When Au5 Mn1 (space group Cmmm) (on the lattice of MnPd5) is calculated with r2SCAN+rVV10, the density of electronic states g(E) within roughly 0.2 eV on either side of the Fermi level is 0.328 states/eV per atom, the spin polarization near the Fermi level is -18.80 % and the highest spin moment of any atom is 4.188 μB.

We ran LDA on LaYSiSe (space group R3m) (on the lattice of LaYGeSe) and found that its density of electronic states g(E) within roughly 0.2 eV on either side of the Fermi level is 0.293 states/eV per atom and its average Fermi velocity is 3.946 10⁵ m/s.

When Cr1 Fe2 N1 Zn1 (space group P4/mmm) is calculated with r²SCAN, the density of electronic states g(E) within roughly 0.2 eV on either side of the Fermi level is 0.747 states/eV per atom, the spin polarization near the Fermi level is -45.05 % and the highest spin moment of any atom is 2.241 μB.

When Al1 Ni2 Ta1 (space group Fm-3m) (on the lattice of HfNi2Al) is calculated with r²SCAN, the density of electronic states g(E) within roughly 0.2 eV on either side of the Fermi level is 0.583 states/eV per atom, the average Fermi velocity is 3.630 10⁵ m/s, the highest spin moment of any atom is 0.000 μB, the free-carrier plasma energy averaged over all directions is 4.106 eV and the product of resistivity and electron mean free path, averaged over directions is 12.28 10⁻¹⁶ Ω m².

We ran PBEsol on Sc2NiSb (space group Amm2) (on the lattice of Sc2NiAs) and found that its density of electronic states g(E) within roughly 0.2 eV on either side of the Fermi level is 0.628 states/eV per atom and its average Fermi velocity is 2.831 10⁵ m/s.

When LaTiPt2Zn (space group I-4m2) (+2.25% biaxial strain in the (100) plane, other dimensions held) is calculated with LDA, the density of electronic states g(E) within roughly 0.2 eV on either side of the Fermi level is 1.149 states/eV per atom.

We ran HSE06 on Al1 Ni2 Pd1 (space group P4/mmm) (-1.5% uniaxial strain along [001]) and found that its density of electronic states g(E) within roughly 0.2 eV on either side of the Fermi level is 0.235 states/eV per atom, its spin polarization near the Fermi level is 3.61 %, its highest spin moment of any atom is 0.763 μB, its E_strained − E_unstrained is 1.505 meV per atom and its uniaxial stress (tension positive) is -2.584 GPa.

We ran MS-PBEl on Pt1 Rh1 Ta1 (space group P6_3/mmc) and found that its density of electronic states g(E) within roughly 0.2 eV on either side of the Fermi level is 0.595 states/eV per atom.

When N4 Nb2 Ta1 V1 (space group P3m1) is calculated with N12, the density of electronic states g(E) within roughly 0.2 eV on either side of the Fermi level is 0.132 states/eV per atom.

We ran rVV10 on Nb2 S6 Sn1 (space group P-3m1) and found that its density of electronic states g(E) within roughly 0.2 eV on either side of the Fermi level is 0.520 states/eV per atom, its G_H is 26.53 GPa, its isotropic Young's modulus in the Voigt–Reuss–Hill (VRH) scheme is 66.18 GPa, its C11 is 138.2 GPa, its C12 is 34.70 GPa and its C13 is 14.99 GPa.

We ran HSE06 on MgHf3N4 (space group Pm-3m) (+1.2% shear strain between [001] and [110]) and found that its density of electronic states g(E) within roughly 0.2 eV on either side of the Fermi level is 0.128 states/eV per atom, its E_strained − E_unstrained is 0.901 meV per atom and its τ is 2.131 GPa.

We ran optB88-vdW on In1 Mg2 Rh3 (space group Cmmm) and found that its density of electronic states g(E) within roughly 0.2 eV on either side of the Fermi level is 0.418 states/eV per atom.

When Zr6GaSi (space group Pm-3) is calculated with PBEsol, the density of electronic states g(E) within roughly 0.2 eV on either side of the Fermi level is 1.243 states/eV per atom, the G_H is 49.00 GPa, the isotropic Young's modulus in the Voigt–Reuss–Hill (VRH) scheme is 128.6 GPa, the C11 is 203.7 GPa, the C12 is 69.10 GPa and the C44 is 39.54 GPa.

When YCd5 (space group F-43m) is calculated with r2SCAN+SOC, the density of electronic states g(E) within roughly 0.2 eV on either side of the Fermi level is 0.447 states/eV per atom.

We ran WC on HfV3C4 (space group Pm-3m) and found that its density of electronic states g(E) within roughly 0.2 eV on either side of the Fermi level is 0.533 states/eV per atom.

When Al1 La1 Mg1 Pb2 (space group P3m1) is calculated with LDA (VWN), the density of electronic states g(E) within roughly 0.2 eV on either side of the Fermi level is 0.178 states/eV per atom.